| formula | symmetry | case | theory | remark | result |
|---|---|---|---|---|---|
| Ti2Nb3Ru | No. 194 | - | r²SCAN | - | electron–phonon coupling constant λ 0.37; relative contribution of the three lowest phonon branches to λ 13 %; superconducting critical temperature Tc 0.16 K; anisotropic superconducting transition temperature 0.31 K; McMillan Tc 0.18 K; Tc^AD 0.19 K |
| ilmenite NiTiO3 | R-3 | - | PBEsol+U | - | high-frequency dielectric constant ε∞ 5.96; ε_ionic 14.2; refractive index (RI) 2.44; birefringence 0.193; reflectance in the transparent region below the gap 0.175; electronic contribution to the polarizability 7.47 Å³ per formula unit |
| ordered Ba0.5Sr0.5AgP | No. 164 | - | r2SCAN+rVV10 | - | volume per atom 24.3 A^3/atom |
| SiAsS | No. 2 | at 300 K | r2SCAN+rVV10 | - | median group speed of heat-carrying modes in the direction of best heat conduction 3.6 km s⁻¹; median lifetime of phonons carrying heat along the best-conducting direction 18 ps |
| ordered ZrSe0.5S1.5 | No. 31 | holes | HSE06 with spin–orbit coupling | - | 300 K Seebeck coefficient when doped to 1e+18 carriers per cubic centimeter 474 uV/K; 300 K Seebeck coefficient when doped to 1e+19 carriers per cubic centimeter 287 uV/K; 300 K Seebeck coefficient when doped to 1e+20 carriers per cubic centimeter 149 uV/K; 300 K Seebeck coefficient when doped to 1e+21 carriers per cubic centimeter 45 uV/K |
| chalcopyrite cadmium tin phosphide | - | at 300 K | r2SCAN+rVV10 | - | 3rd-order/2nd-order force ratio in percent for thermal displacements with classical statistics 18; four-phonon percentage of the total scattering rate of heat-carrying phonons 18; coherence contribution to lattice thermal conductivity in percent 1 |
| BaRhIn2 | No. 63 | - | r²SCAN | - | plasma frequency ωp 3.9 eV; RMS Fermi speed 0.59 ×10⁶ m/s; total DOS at the Fermi level (both spins) 0.44 per eV per atom; electron–phonon coupling constant λ 0.38; electron-phonon coupling parameter for transport 0.38; phonon energy at which the cumulative transport electron-phonon coupling reaches half its total 10 meV |
| Y6Mg5In | Cmmm | - | r²SCAN | - | plasma frequency along the a axis 3.4 eV; b-axis plasma energy 3.0 eV; c-axis plasma frequency 2.8 eV |
| BiZrTaO6 | P-31c | at 300 K | r²SCAN | - | median mean free path of heat carriers 1.2 nm; median group speed of heat-conducting phonon modes 2.0 km s⁻¹; median relaxation time of heat-carrying phonons 0.68 ps |
| YGaS3 | No. 40 | - | r²SCAN | signs depend on the cell's orientation | nonlinear optical coefficient d33 -11.3 pm/V; nonlinear optical coefficient d31 10.9 pm/V; nonlinear optical coefficient d32 1.69 pm/V |
| CaIn2SnTe4 | No. 10 | at 300 K | r2SCAN+rVV10 | - | 3rd-order/2nd-order force ratio in percent for thermal displacements with classical statistics 28; four-phonon percentage of the total scattering rate of heat-carrying phonons 21; coherence contribution to lattice thermal conductivity in percent 20 |
| Ag2CuSbS4 | No. 121 | - | r²SCAN | - | thermal pressure slope ∂Pth/∂T along a at 300 K 1.4 MPa/K; thermal pressure coefficient along the b axis at 300 K 1.4 MPa/K; c-axis thermal pressure coefficient at 300 K 1.5 MPa/K |
| BaSr2CuF8 | No. 2 | - | r²SCAN | - | Ba RMS displacement per axis at 0 K 0.038 Å; Sr RMS displacement per axis at 0 K 0.042 Å; Cu RMS displacement per axis at 0 K 0.047 Å; F RMS displacement per axis at 0 K 0.068 Å |
| LaCrSe3 | No. 62 | - | r²SCAN | - | mean phonon frequency 150 1/cm; Debye temperature from the mean phonon frequency 287 K; largest gap in the vibrational density of states (VDOS) 18 1/cm; phonon zero-point energy EZP 27.8 meV per atom; mass-specific isochoric heat capacity at 298 K 0.278 kJ/(kg K) |
| Hf2TiPd4Sb4 | No. 121 | - | r²SCAN | - | static relative permittivity 21.2 |
| Ba3SrTa2O9 | No. 164 | - | r²SCAN | has imaginary modes | high-frequency dielectric constant ε∞ 4.10; refractive index (RI) 2.03; birefringence 0.056; reflectance in the transparent region below the gap 0.115; electronic contribution to the polarizability 28.3 Å³ per formula unit; ωLO,max 843 1/cm |
| Ca3Mg2Fe(CO3)6 | No. 2 | - | r2SCAN+U | - | mass-specific isochoric heat capacity at 298 K 0.794 kJ/(kg K) |
| ordered Sr0.5Ca0.5HfO3 | No. 26 | - | r²SCAN | signs depend on the cell's orientation | electrooptic constant r51 0.86 pm/V; electrooptic constant r13 0.34 pm/V; electrooptic constant r42 0.29 pm/V; electrooptic constant r23 0.28 pm/V; electrooptic constant r33 0.25 pm/V |
| C16H12MnN2O4 | No. 2 | - | r2SCAN+rVV10 | without LO-TO splitting | highest optical phonon frequency at Γ 3201 1/cm |
| Ba2VOF6 | Cc | - | r2SCAN+U and HSE06 | signs depend on the cell's orientation | piezoelectric coefficient d11 1.3 pC/N; piezoelectric coefficient d12 1.0 pC/N; piezoelectric coefficient d13 -4.5 pC/N; piezoelectric coefficient d15 4.4 pC/N; piezoelectric coefficient d24 -2.0 pC/N; piezoelectric coefficient d26 -0.9 pC/N |
| BiIn2Se4 | P4/nnc | - | r2SCAN+rVV10 | - | highest lattice vibrational frequency 245 1/cm; mean phonon frequency 123 1/cm; Debye temperature from the mean phonon frequency 237 K; largest gap in the vibrational density of states (VDOS) 11 1/cm; phonon zero-point energy EZP 23.0 meV per atom; mass-specific isochoric heat capacity at 298 K 0.223 kJ/(kg K) |
| La2Hf2O5Te2 | I4/mmm | at 600 K | r2SCAN+rVV10 | - | a-axis lattice thermal conductivity 4.5 W/mK; phonon thermal conductivity along b 4.5 W/mK; lattice part of the thermal conductivity along c 1.3 W/mK |
| Sr2LaSbO6 | No. 14 | electrons | r2SCAN with spin–orbit coupling | - | 600 K Seebeck coefficient when doped to 1e+18 carriers per cubic centimeter -595 uV/K; 600 K Seebeck coefficient when doped to 1e+19 carriers per cubic centimeter -400 uV/K; 600 K Seebeck coefficient when doped to 1e+20 carriers per cubic centimeter -224 uV/K; 600 K Seebeck coefficient when doped to 1e+21 carriers per cubic centimeter -99 uV/K |
| calcium oxide | - | electrons | r2SCAN with spin–orbit coupling | - | 300 K Seebeck coefficient when doped to 1e+18 carriers per cubic centimeter -531 uV/K; 300 K Seebeck coefficient when doped to 1e+19 carriers per cubic centimeter -334 uV/K; 300 K Seebeck coefficient when doped to 1e+20 carriers per cubic centimeter -152 uV/K; 300 K Seebeck coefficient when doped to 1e+21 carriers per cubic centimeter -40 uV/K |
| gallium monoxide | No. 44 | - | r²SCAN | - | volume per atom 15.3 A^3/atom |
| BaNd2ZnO5 | I4/mcm | - | r²SCAN | - | αe 2.58; polaron binding energy for electrons 151 meV; electron polaron mass 1.3 m₀; Fröhlich coupling constant α for holes 3.33; E_bind of the hole polaron 198 meV; hole effective mass including the polaron correction 3.1 m₀ |
| CaHfGe2O7 | No. 5 | - | r²SCAN | - | frequency of the strongest IR mode 735 1/cm; IIR of the strongest band 1695 km/mol; total infrared intensity 8712 km/mol; ωLO,max 919 1/cm |
| KAgF4 | I4/mcm | holes | HSE06 with spin–orbit coupling | - | maximum PF/τ at 300 K 13 ×10¹⁰ W/(m K² s); maximum PF/τ at 600 K 20 ×10¹⁰ W/(m K² s); maximum PF/τ at 900 K 19 ×10¹⁰ W/(m K² s) |
| Ba2MgSb2 | No. 72 | - | r2SCAN+rVV10 | - | Ba a-axis RMS displacement at 298 K 0.131 Å; √⟨u_b²⟩ of Ba at 298 K 0.122 Å; root-mean-square displacement of barium along the c axis at 298 K 0.119 Å; Mg a-axis RMS displacement at 298 K 0.115 Å; √⟨u_b²⟩ of Mg at 298 K 0.123 Å; root-mean-square displacement of magnesium along the c axis at 298 K 0.113 Å |
| cobalt sulfarsenide | No. 31 | holes | HSE06 with spin–orbit coupling | - | 900 K Seebeck coefficient when doped to 1e+18 carriers per cubic centimeter 392 uV/K; 900 K Seebeck coefficient when doped to 1e+19 carriers per cubic centimeter 381 uV/K; 900 K Seebeck coefficient when doped to 1e+20 carriers per cubic centimeter 197 uV/K; 900 K Seebeck coefficient when doped to 1e+21 carriers per cubic centimeter 58 uV/K |
| alpha-CaAlF5 | C2/c | Al 2p3/2 core level | HSE06 | - | core-level-to-VBM binding energy difference 70.46 eV |
| Cr3AlC2 | P63/mmc | - | r²SCAN | - | average Cr vibrational frequency ωav 251 1/cm; average Al vibrational frequency ωav 243 1/cm; average C vibrational frequency ωav 589 1/cm |